First-principles data

At the LAK on r²SCAN geometries level, an O atom (bonded to 3 Ga; 3.16 Å from the defect) (the lower in coupling of 2 such) at interstitial H (charge -1; as a hydroxyl; nearest metals Ga at 2.3 Å, Ga at 2.8 Å, Ga at 2.8 Å, Ga at 2.8 Å and Ga at 3.2 Å) in amorphous In-Ga oxide (In:Ga = 1:5) (remark: such values missed their lab check; a learned potential made the glass; the structure isn't a minimum in HSE06; metals trap two of the electrons, and in HSE06 such forms are almost never as stable as charge +1) shows a ¹⁷O QCC (C_Q) of 4.87 MHz.
At the HSE06 on r²SCAN geometries level, an O atom (bonded to 1 In and 2 Ga; 3.03 Å from the defect) at an O vacancy with one H 3.4 Å away (charge +1; as H on metal; the missing O was bonded to 1 In and 3 Ga; the metals nearest to the vacant site are Ga at 1.8 Å, Ga at 2.0 Å, Ga at 2.2 Å, In at 2.7 Å and Ga at 3.3 Å) in amorphous In-Ga-O with In:Ga = 1:2 (remark: such values missed their lab check; a learned potential made the glass) shows a ¹⁷O QCC (C_Q) of 5.45 MHz.
According to DFT (r2SCAN), an O atom (bonded to 1 In and 3 Ga at 1.81 to 2.28 Å) in amorphous multicomponent oxide with In, Ga and Zn cations in a mole ratio of 2:3:1 (defect-free, quenched sample 8) (remark: such values missed their lab check; a learned potential made the glass) has a ¹⁷O QCC (C_Q) of -2.16 MHz and an electric field gradient asymmetry parameter of 0.53.
According to HSE06 on r²SCAN geometries, an O atom (bonded to 1 Ga and 3 Zn at 1.87 to 2.06 Å) in amorphous In-Ga-Zn oxide (In:Ga:Zn = 1:3:6) (defect-free, quenched sample 7) (remark: such values missed their lab check; a learned potential made the glass) has a ¹⁷O QCC (C_Q) of -2.37 MHz.
At the DFT (r2SCAN) level, an O atom (neighbours Zn at 1.92 Å (which has 4 O), In at 2.08 Å (4 O), In at 2.15 Å (5 O), Zn at 2.19 Å (5 O); 3.19 Å from the defect) at interstitial H (charge -1; as H on metal; nearest metals In at 1.8 Å, Zn at 1.9 Å, Zn at 2.1 Å, In at 2.9 Å and In at 2.9 Å) in amorphous In-Zn-O with In:Zn = 1:2 (remark: such values missed their lab check; a learned potential made the glass; usually not the lowest form at this charge; the sign means little, as η is near 1) shows a ¹⁷O QCC (C_Q) of -1.51 MHz and an electric field gradient asymmetry parameter of 0.83.
At the DFT (r2SCAN) level, an O atom (bonded to 3 Ga; 2.65 Å from the defect) at an O vacancy holding one H (charge +1; as H on metal; the missing O was bonded to 3 Ga and 1 Zn; nearest metals Ga at 1.7 Å, Ga at 2.1 Å, Ga at 2.3 Å, Zn at 2.8 Å and Ga at 3.5 Å) in amorphous Ga-Zn-O with Ga:Zn = 5:1 (remark: such values missed their lab check; a learned potential made the glass) shows a ¹⁷O QCC (C_Q) of 5.77 MHz and an electric field gradient asymmetry parameter of 0.31.
According to HSE06 on r²SCAN geometries, an O atom (bonded to 2 In and 2 Ga at 1.91 to 2.42 Å) in amorphous In-Ga oxide (In:Ga = 2:1) (defect-free, quenched sample 4) (remark: such values missed their lab check; a learned potential made the glass) has a ¹⁷O QCC (C_Q) of 3.18 MHz.
At the LAK on r²SCAN geometries level, an O atom (bonded to 1 Ga and 3 Zn; 2.78 Å from the defect) at an O vacancy (charge +2; the missing O was bonded to 2 Ga and 2 Zn; nearest metals Ga at 1.9 Å, Zn at 2.2 Å, Zn at 2.3 Å, Ga at 3.3 Å and Zn at 3.6 Å) in amorphous Ga-Zn-O with Ga:Zn = 1:1 (remark: such values missed their lab check; a learned potential made the glass; includes a lasting rearrangement of the glass) shows a ¹⁷O QCC (C_Q) of -4.43 MHz.
According to DFT (r2SCAN), an O atom (bonded to 3 In and 1 Ga; 3.00 Å from the defect) at an O vacancy holding one H (charge -1; as H on metal; the missing O was bonded to 1 Ga and 3 Zn; nearest metals Ga at 1.8 Å, Zn at 1.9 Å, Zn at 2.5 Å, Zn at 2.9 Å and Zn at 3.3 Å) in amorphous multicomponent oxide with In, Ga and Zn cations in a mole ratio of 2:1:3 (remark: such values missed their lab check; a learned potential made the glass; it may ionize in a larger cell; metals trap two of the electrons, and in HSE06 such forms are almost never as stable as charge +1; the sign means little, as η is near 1) has a ¹⁷O QCC (C_Q) of 1.95 MHz and an electric field gradient asymmetry parameter of 0.92.
At the LAK on r²SCAN geometries level, an O atom (bonded to 2 In and 1 Zn; 3.01 Å from the defect) at an O vacancy (charge 0; the missing O was bonded to 3 In; nearest metals In at 1.9 Å, In at 1.9 Å, In at 2.5 Å, In at 3.0 Å and Ga at 3.4 Å) in amorphous multicomponent oxide with In, Ga and Zn cations in a mole ratio of 3:2:1 (remark: such values missed their lab check; a learned potential made the glass) shows a ¹⁷O QCC (C_Q) of 4.00 MHz.
At the HSE06 on r²SCAN geometries level, an O atom (bonded to 2 In, 1 Ga and 1 Zn; 3.12 Å from the defect) at an O vacancy holding one H (charge +1; as H on metal; the missing O was bonded to 2 Ga and 1 Zn; nearest metals Ga at 1.7 Å, Zn at 2.2 Å, Ga at 2.9 Å, Ga at 3.0 Å and Zn at 3.3 Å) in amorphous multicomponent oxide with In, Ga and Zn cations in a mole ratio of 1:2:1 (remark: such values missed their lab check; a learned potential made the glass; includes a lasting rearrangement of the glass) shows a ¹⁷O QCC (C_Q) of 4.95 MHz.
According to DFT (r2SCAN), an O atom (bonded to 3 In and 1 Ga; 3.98 Å from the defect) at interstitial H (charge +1; as a hydroxyl; nearest metals Zn at 2.4 Å, Zn at 2.5 Å, Zn at 2.5 Å, In at 2.6 Å and In at 3.0 Å) in amorphous multicomponent oxide with In, Ga and Zn cations in a mole ratio of 2:1:2 (remark: such values missed their lab check; a learned potential made the glass; includes a lasting rearrangement of the glass) has a ¹⁷O QCC (C_Q) of 3.03 MHz and an electric field gradient asymmetry parameter of 0.80.
According to DFT (r2SCAN), an O atom (bonded to 4 In; 2.74 Å from the defect) at interstitial H (charge -1; as H on metal; nearest metals In at 1.9 Å, In at 2.0 Å, Zn at 2.7 Å, In at 2.9 Å and In at 3.5 Å) in amorphous In-Zn-O with In:Zn = 5:1 (remark: such values missed their lab check; a learned potential made the glass; usually not the lowest form at this charge; includes a lasting rearrangement of the glass) has a ¹⁷O QCC (C_Q) of -1.32 MHz and an electric field gradient asymmetry parameter of 0.87.
According to LAK on r²SCAN geometries, an O atom (bonded to 2 Ga and 1 Zn; 2.99 Å from the defect) at interstitial H (charge -1; as H on metal; nearest metals Ga at 1.5 Å, Zn at 2.4 Å, Ga at 2.5 Å, Ga at 2.9 Å and Ga at 3.3 Å) in amorphous Ga-Zn oxide (Ga:Zn = 2:1) (remark: such values missed their lab check; a learned potential made the glass; usually not the lowest form at this charge) has a ¹⁷O QCC (C_Q) of 4.86 MHz.
According to HSE06 on r²SCAN geometries, an O atom (neighbours In at 2.04 Å (which has 5 O), In at 2.07 Å (5 O), In at 2.10 Å (5 O); 2.58 Å from the defect) at an O vacancy (charge +2; the missing O was bonded to 3 In and 1 Ga; nearest metals In at 2.4 Å, In at 2.5 Å, Ga at 2.7 Å, In at 2.7 Å and Ga at 3.2 Å) in amorphous In-Ga-O with In:Ga = 1:1 (remark: such values missed their lab check; a learned potential made the glass; the structure isn't a minimum in HSE06) has a ¹⁷O QCC (C_Q) of 6.19 MHz and an electric field gradient asymmetry parameter of 0.21.
According to HSE06 on r²SCAN geometries, an O atom (bonded to 3 Ga; 2.99 Å from the defect) at interstitial H (charge +1; as a hydroxyl; nearest metals Ga at 2.3 Å, Ga at 2.3 Å, Ga at 2.5 Å, Ga at 2.5 Å and Ga at 3.1 Å) in amorphous Ga2O3 (remark: such values missed their lab check; a learned potential made the glass) has a ¹⁷O QCC (C_Q) of 7.51 MHz.
According to DFT (r2SCAN), an O atom (bonded to 4 In at 2.09 to 2.26 Å) in amorphous In2O3 (defect-free, quenched sample 7) (remark: such values missed their lab check; a learned potential made the glass) has a ¹⁷O QCC (C_Q) of 2.46 MHz and an electric field gradient asymmetry parameter of 0.43.
According to DFT (r2SCAN), an O atom (neighbours Ga at 1.88 Å (which has 4 O), In at 2.09 Å (5 O), In at 2.15 Å (5 O); 2.45 Å from the defect) at an O vacancy holding one H (charge +1; as H on metal; the missing O was bonded to 3 In and 1 Ga; nearest metals Ga at 1.8 Å, In at 2.2 Å, In at 2.3 Å, In at 2.8 Å and Ga at 3.4 Å) in amorphous In-Ga oxide (In:Ga = 3:1) (remark: such values missed their lab check; a learned potential made the glass) has a ¹⁷O QCC (C_Q) of 5.79 MHz and an electric field gradient asymmetry parameter of 0.40.
According to LAK on r²SCAN geometries, an O atom (bonded to 1 In, 1 Ga and 1 Zn; to 1 In, 2 Ga and 1 Zn without the defect; 3.85 Å from the defect) at interstitial H (charge -1; as a hydroxyl; nearest metals Ga at 2.5 Å, In at 2.7 Å, In at 2.8 Å, In at 3.2 Å and Ga at 3.2 Å) in amorphous multicomponent oxide with In, Ga and Zn cations in a mole ratio of 1:4:1 (remark: such values missed their lab check; a learned potential made the glass; metals trap two of the electrons, and in HSE06 such forms are almost never as stable as charge +1; the sign means little, as η is near 1) has a ¹⁷O QCC (C_Q) of 4.50 MHz.
At the HSE06 on r²SCAN geometries level, an O atom (bonded to 2 In and 1 Ga; 3.01 Å from the defect) at an O vacancy holding two H (charge 0; as two H on metals; the missing O was bonded to 1 In and 2 Zn; nearest metals Zn at 2.0 Å, In at 2.0 Å, Zn at 2.3 Å, In at 3.2 Å and Ga at 3.5 Å) in amorphous multicomponent oxide with In, Ga and Zn cations in a mole ratio of 3:1:2 (remark: such values missed their lab check; a learned potential made the glass) shows a ¹⁷O QCC (C_Q) of 4.92 MHz.
At the LAK on r²SCAN geometries level, an O atom (bonded to 1 Ga and 3 Zn; 3.75 Å from the defect) at an O vacancy holding one H (charge -1; as H on metal; the missing O was bonded to 1 Ga and 3 Zn; nearest metals Ga at 1.7 Å, Zn at 1.9 Å, Zn at 2.1 Å, Zn at 2.3 Å and Ga at 3.5 Å) in amorphous Ga-Zn oxide (Ga:Zn = 1:2) (remark: such values missed their lab check; a learned potential made the glass; metals trap two of the electrons, and in HSE06 such forms are almost never as stable as charge +1) shows a ¹⁷O QCC (C_Q) of -2.03 MHz.
According to HSE06 on r²SCAN geometries, an O atom (neighbours Zn at 1.86 Å (which has 4 O), Zn at 1.90 Å (4 O), In at 2.09 Å (6 O); 2.34 Å from the defect) at interstitial H (charge -1; as H on metal; nearest metals In at 1.9 Å, In at 2.0 Å, Zn at 2.5 Å, Zn at 2.8 Å and In at 3.0 Å) in amorphous In-Zn-O with In:Zn = 2:1 (remark: such values missed their lab check; a learned potential made the glass; usually not the lowest form at this charge) has a ¹⁷O QCC (C_Q) of 5.46 MHz and an electric field gradient asymmetry parameter of 0.55.
According to HSE06 on r²SCAN geometries, an O atom (bonded to 1 In, 1 Ga and 2 Zn at 1.88 to 2.17 Å) in amorphous multicomponent oxide with In, Ga and Zn cations in a mole ratio of 5:1:6 (defect-free, quenched sample 5) (remark: such values missed their lab check; a learned potential made the glass) has a ¹⁷O QCC (C_Q) of -1.75 MHz.
At the DFT (r2SCAN) level, an O atom (bonded to 3 In and 1 Zn at 2.00 to 2.32 Å) in amorphous multicomponent oxide with In, Ga and Zn cations in a mole ratio of 5:1:3 (defect-free, quenched sample 6) (remark: such values missed their lab check; a learned potential made the glass) shows a ¹⁷O QCC (C_Q) of 1.91 MHz and an electric field gradient asymmetry parameter of 0.57.